Hf0.5Zr0.5O2:(La,F) in the polar Pca2₁ phase, 6.25% cation-site La and 3.12% anion-site F, zero external stress, random alloy modelled by one Hf15Zr15La2O62F2 SQS; DFT (PBEsol); average low-frequency dielectric constant at constant strain 24.9; static dielectric constant for E ∥ a (long axis), clamped cell 21.4; κ along b (static, fixed strain) 27.2; clamped static relative permittivity along the polar axis c 26.3
polar o-phase ZrO2 with Ce replacing 12.5% of the cations plane by plane, in adjacent cation planes normal to its b axis, Zr28Ce4O64 periodic cell, no epitaxial constraint, relaxed lattice; r2SCAN+rVV10; average low-frequency dielectric constant at constant strain 29.0; static dielectric constant for E ∥ a (long axis), clamped cell 23.2; κ along b (static, fixed strain) 29.2; clamped static relative permittivity along the polar axis c 34.5
Hf0.5Zr0.5O2 with the monoclinic P21/c structure and 12.5% cationic substitution by C, zero external stress, random alloy modelled by one Hf14Zr14C4O64 SQS; DFT (r2SCAN); average low-frequency dielectric constant at constant strain 16.1; smallest principal value of ε_r^S (static) 14.9; intermediate principal static κ at fixed strain 16.0; greatest principal value of the static relative permittivity tensor at zero strain change 17.3
t-ZrO2:La (P42/nmc) with 6.25% La on the cation sublattice and 1.56% charge-compensating V_O on the O sublattice, Zr30La2O63 SQS supercell, one configuration, matched to the polar phase's (111) plane at -3% biaxial strain, own lowest-energy orientation; DFT (PBEsol) (remark: the same calculation in r2SCAN+rVV10 missed its lab check; the tetragonal cell is distorted, and is tetragonal only on average; functionals disagree widely); average low-frequency dielectric constant at constant strain 92.5; static ε^S_33 in the film frame, fourfold axis at ~55° to the film normal 166.1; smallest principal value of ε_r^S (static) 19.5; intermediate principal static κ at fixed strain 33.0; greatest principal value of the static relative permittivity tensor at zero strain change 225.0
rutile TiO2 with 1 In for Ti and 1 Ta for Ti in 8 formula units, lowest arrangement found, stress-free, space group P1, the ideal rutile cell's axes a ≤ b, single domain at 0 K and fixed strain; DFT (PBEsol) (remark: the same calculation in r2SCAN+rVV10 missed its lab check; functionals give different space groups; the cell is polar, so this may be a frozen ferroelectric's response; undoped rutile TiO2 comes out much too soft); average total (electronic + ionic) dielectric constant 163; zero-frequency relative permittivity along a 170; static dielectric constant along b 192; static dielectric tensor component ε_cc 127
rutile TiO2 with 1 Al_Ti and 1 Li_i per 8-f.u. cell, energetically most favorable arrangement found, no external stress, P1 space group, axes of the rutile parent cell with a ≤ b, single-domain fixed-cell response at 0 K; DFT (PBEsol) (remark: the same calculation in r2SCAN+rVV10 missed its lab check; the cell is polar, so this may be a frozen ferroelectric's response; undoped rutile TiO2 comes out much too soft); average total (electronic + ionic) dielectric constant 80.0; zero-frequency relative permittivity along a 53.8; static dielectric constant along b 68.5; static dielectric tensor component ε_cc 118
polar orthorhombic Hf0.5Zr0.5O2 with Si substituting for 6.25% of the cations, (001) film, -3% biaxial strain, one Hf15Zr15Si2O64 SQS; DFT-LDA (remark: not checked against measurements); average low-frequency dielectric constant at constant strain 21.3; out-of-plane static dielectric constant at fixed strain 23.7; average ion-clamped dielectric constant ε_∞ 5.27; static dielectric constant for E ∥ a (long axis), clamped cell 18.6; κ along b (static, fixed strain) 21.5; clamped static relative permittivity along the polar axis c 23.7
potassium-doped ZrO2, monoclinic P21/c polymorph, 6.25% cation-site substitution, 4.69% of O sites vacant as compensation, zero external stress, random alloy modelled by one Zr30K2O61 SQS; hybrid DFT (HSE06); average low-frequency dielectric constant at constant strain 19.2; smallest principal value of ε_r^S (static) 16.4; intermediate principal static κ at fixed strain 20.4; greatest principal value of the static relative permittivity tensor at zero strain change 20.8
t-Hf0.5Zr0.5O2:Ga (P42/nmc) with 6.25% Ga on the cation sublattice and 1.56% charge-compensating V_O on the O sublattice, Hf15Zr15Ga2O63 SQS supercell, one configuration, matched to the polar phase's (111) plane at +1% biaxial strain, own lowest-energy orientation; DFT (r2SCAN) (remark: the same calculation in r2SCAN+rVV10 missed its lab check; the tetragonal cell is distorted, and is tetragonal only on average); average low-frequency dielectric constant at constant strain 36.8; static ε^S_33 in the film frame, fourfold axis at ~55° to the film normal 33.4; smallest principal value of ε_r^S (static) 19.4; intermediate principal static κ at fixed strain 42.1; greatest principal value of the static relative permittivity tensor at zero strain change 49.0
tetragonal P42/nmc ZrO2 with Ti substituting 6.25% of the cations, Zr30Ti2O64 SQS supercell, one configuration, matched to the polar phase's (001) plane at -3% biaxial strain, own lowest-energy orientation; r2SCAN+rVV10 (remark: this method missed its lab check); average low-frequency dielectric constant at constant strain 40.9; static ε_33^S/ε_0 (axis 3 along both the film normal and the fourfold axis) 18.4; smallest principal value of ε_r^S (static) 18.3; intermediate principal static κ at fixed strain 48.4; greatest principal value of the static relative permittivity tensor at zero strain change 56.1
t-HfO2:Y (P42/nmc) with 12.5% Y on the cation sublattice and 3.12% charge-compensating V_O on the O sublattice, zero external stress, random alloy modelled by one Hf28Y4O62 SQS; DFT (r2SCAN) (remark: the same calculation in r2SCAN+rVV10 missed its lab check; the tetragonal cell is distorted, and is tetragonal only on average; the cell is held, and may deform if free); average low-frequency dielectric constant at constant strain 34.0; smallest principal value of ε_r^S (static) 30.6; intermediate principal static κ at fixed strain 33.1; greatest principal value of the static relative permittivity tensor at zero strain change 38.3
polar orthorhombic (Pca21) Hf0.5Zr0.5O2 with uncompensated vacancies on 1.56% of the O sites, (111) film at 0% biaxial strain, one quasi-random Hf16Zr16O63 cell; DFT-LDA (remark: not checked against measurements); average low-frequency dielectric constant at constant strain 22.8; out-of-plane static dielectric constant at fixed strain 23.0; average ion-clamped dielectric constant ε_∞ 5.56; static dielectric constant for E ∥ a (long axis), clamped cell 20.3; κ along b (static, fixed strain) 25.0; clamped static relative permittivity along the polar axis c 23.1